We ran DFT (LDA) on monolayer WSe2 capped with one WSSe layer (S-W-Se, Se facing up) in AbA CaC stacking order (anion positions in capital letters, lowest plane first, strained to remove the lattice mismatch) (remark: not checked against measurements) and found that its E_VBM − E_vac (top side) is -4.645 eV and its conduction band edge with respect to the vacuum level above the slab is -3.628 eV.
When a 4-layer stack of InSe in AbbA BccB CaaC AccA stacking (stacking written from the bottom layer up, anion sites capitalized) is calculated with optB86b-vdW (remark: not checked against measurements), the E_VBM − E_vac (top side) is -5.617 eV and the conduction band edge with respect to the vacuum level above the slab is -4.940 eV.
When monolayer GaSe-type AlS on a polar monolayer of α-In2Se3 (2×2 on √3×√3 cells, rotated by 30°, the polar layer strained to fit, the polar layer's dipole away from GaSe-type AlS, which lies on its sixfold side) is calculated with rev-vdW-DF2 with spin-orbit coupling (remark: not checked against measurements), the valence band maximum relative to the vacuum above (at 0.50 of the way from M to K in the supercell's folded zone) is -6.241 eV, the projected weight of the highest-energy valence band state on layer 1 from the bottom is 28 %, the projected weight of the highest-energy valence band state on layer 2 from the bottom is 72 %, the E_C(supercell Γ) − E_vac(top) is -5.655 eV, the layer 1 contribution to the CBM (layers counted from the bottom) is 95 % and the layer 2 contribution to the CBM (layers counted from the bottom) is 5 %.
When a 5-layer stack of WSe2 in AbA CaC AcA BaB AbA stacking (stacking written from the bottom layer up, anion sites capitalized) is calculated with optB86b-vdW (remark: not checked against measurements), the E_VBM − E_vac (top side) is -5.009 eV and the conduction band edge with respect to the vacuum level above the slab is -3.951 eV.
When monolayer InSe supported on a monolayer of polar α-phase In2Se3 (1×1 top layer, 1×1 polar bottom layer strained to fit, its intrinsic dipole pointing to InSe above its fourfold side) is calculated with rev-vdW-DF2 with spin-orbit coupling (remark: not checked against measurements), the VBM at Γ relative to the vacuum level above is -5.230 eV, the projected weight of the highest-energy valence band state on layer 1 from the bottom is 100 %, the projected weight of the highest-energy valence band state on layer 2 from the bottom is 0.00 %, the conduction band minimum at Γ relative to the top vacuum level is -4.859 eV, the layer 1 contribution to the CBM (layers counted from the bottom) is 40 % and the layer 2 contribution to the CBM (layers counted from the bottom) is 60 %.
When a MoSe2/WSe2/WSe2 trilayer with AbA CaC AcA stacking (bottom to top) (anion positions in capital letters, lowest plane first, strained to remove the lattice mismatch) is calculated with DFT (LDA) (remark: not checked against measurements), the E_VBM − E_vac (top side) is -5.113 eV and the conduction band edge with respect to the vacuum level above the slab is -4.084 eV.
When a 0°-aligned H-MoTe2 homobilayer with the top layer's anions over the bottom layer's cations (AbA BcB) (P_⊥ = 1 GPa, sites bottom → top, anions uppercase) is calculated with DFT (LDA) (remark: not checked against measurements), the E_VBM − E_vac (top side) is -4.961 eV and the conduction band edge with respect to the vacuum level above the slab is -4.133 eV.
When an antiparallel bilayer of GaSe in AbbA BaaB stacking (stacking written from the bottom layer up, anion sites capitalized) is calculated with rev-vdW-DF2 with spin-orbit coupling (remark: not checked against measurements), the E_VBM − E_vac (top-side vacuum, k at 0.14 of Γ→K) is -5.662 eV, the projected weight of the highest-energy valence band state on layer 1 from the bottom is 50 %, the projected weight of the highest-energy valence band state on layer 2 from the bottom is 50 %, the conduction band minimum at Γ relative to the top vacuum level is -4.290 eV, the layer 1 contribution to the CBM (layers counted from the bottom) is 50 % and the layer 2 contribution to the CBM (layers counted from the bottom) is 50 %.